We ran r2SCAN+rVV10 on RuB26N27 (space group Cm) (remark: the magnetic order is undecided) and found that its maximum atomic magnetic moment μ_max is 0.52 μB, its magnetisation μ_0M is 0.02 T and its E(lowest non-FM order) − E(FM) is 0.0 meV per magnetic atom.
We ran DFT (r2SCAN) on PrNi2Pt3 (space group P6/mmm) (remark: 4f moments left out; the magnetic order is undecided) and found that its maximum atomic magnetic moment μ_max is 0.41 μB, its magnetisation μ_0M is 0.00 T, its modulus of the electron spin polarization P(E_F) is 0.00 % and its E(lowest non-FM order) − E(FM) is -2 meV per magnetic atom.
When Sr2RuTaO6 (space group C2/m) is calculated with DFT (r2SCAN), the maximum atomic magnetic moment μ_max is 0.61 μB, the magnetisation μ_0M is 0.09 T, the modulus of the electron spin polarization P(E_F) is 100 % and the E(lowest non-FM order) − E(FM) is 40 meV per magnetic atom.
We ran DFT (r2SCAN) on Nb36MnSi23 (space group Pmm2, No. 25) and found that its maximum atomic magnetic moment μ_max is 2.91 μB, its magnetisation μ_0M is 0.03 T, its modulus of the electron spin polarization P(E_F) is 5 % and its E(lowest non-FM order) − E(FM) is 5 meV per magnetic atom.
We ran r2SCAN+rVV10 on Cu16Cd7CrSn8Te16S16 (space group Fmm2, No. 42) (remark: the magnetic order is undecided) and found that its maximum atomic magnetic moment μ_max is 3.37 μB, its magnetisation μ_0M is 0.03 T and its E(lowest non-FM order) − E(FM) is -1 meV per magnetic atom.
We ran DFT (r2SCAN) on Cs2NiO2 (space group I4/mmm) and found that its maximum atomic magnetic moment μ_max is 1.27 μB, its magnetisation μ_0M is 0.00 T and its E(lowest non-FM order) − E(FM) is -5 meV per magnetic atom.
We ran optB86b-vdW on La2N (space group R-3m, No. 166) (remark: the magnetic order is undecided) and found that its maximum atomic magnetic moment μ_max is 0.03 μB, its magnetisation μ_0M is 0.04 T and its modulus of the electron spin polarization P(E_F) is 6 %.
When GdCoSn2 (space group Cmcm, No. 63) is calculated with DFT (r2SCAN), the maximum atomic magnetic moment μ_max is 7.12 μB, the magnetisation μ_0M is 0.00 T, the modulus of the electron spin polarization P(E_F) is 0.00 % and the E(lowest non-FM order) − E(FM) is -16 meV per magnetic atom.
We ran DFT (r2SCAN) on VMn3P4 (space group Pm, No. 6) and found that its maximum atomic magnetic moment μ_max is 2.73 μB, its magnetisation μ_0M is 0.00 T, its modulus of the electron spin polarization P(E_F) is 0.00 % and its E(lowest non-FM order) − E(FM) is -34 meV per magnetic atom.
When Fe5Si (space group Immm, No. 71) is calculated with DFT (r2SCAN), the maximum atomic magnetic moment μ_max is 2.83 μB, the magnetisation μ_0M is 2.08 T, the modulus of the electron spin polarization P(E_F) is 47 % and the E(lowest non-FM order) − E(FM) is 47 meV per magnetic atom.
We ran DFT (r2SCAN) on La6Ir3Pt (space group R3, No. 146) (remark: the magnetic order is undecided) and found that its maximum atomic magnetic moment μ_max is 0.03 μB, its magnetisation μ_0M is 0.02 T and its modulus of the electron spin polarization P(E_F) is 3 %.
We ran DFT (r2SCAN) on AgCoS2 (space group I-42d) and found that its maximum atomic magnetic moment μ_max is 2.13 μB, its magnetisation μ_0M is 0.00 T, its modulus of the electron spin polarization P(E_F) is 0.00 % and its E(lowest non-FM order) − E(FM) is -110.3 meV per magnetic atom.
When MgMn3O4 (space group Pm-3m, No. 221) is calculated with r2SCAN+U, the maximum atomic magnetic moment μ_max is 4.22 μB, the magnetisation μ_0M is 0.00 T and the E(lowest non-FM order) − E(FM) is -73 meV per magnetic atom.
We ran hybrid DFT (HSE06) on Cs24Cr7WO28 (space group P1, No. 1) (remark: the magnetic order is undecided) and found that its maximum atomic magnetic moment μ_max is 2.10 μB, its magnetisation μ_0M is 0.02 T and its E(lowest non-FM order) − E(FM) is -18.1 meV per magnetic atom.
We ran DFT (r2SCAN) on Co3Ni4 (space group I4/mmm) and found that its maximum atomic magnetic moment μ_max is 1.99 μB, its magnetisation μ_0M is 1.30 T, its modulus of the electron spin polarization P(E_F) is 68 % and its E(lowest non-FM order) − E(FM) is 43 meV per magnetic atom.
We ran DFT (r2SCAN) on Sm5Ga2Bi (space group I4/mcm, No. 140) (remark: 4f moments left out) and found that its maximum atomic magnetic moment μ_max is 0.07 μB, its magnetisation μ_0M is 0.00 T and its modulus of the electron spin polarization P(E_F) is 0.00 %.